rev-vdW-DF2 run on AlBaSi in P4/nmm, No. 129, nonmagnetic calculation finished: volume = 26 A^3/atom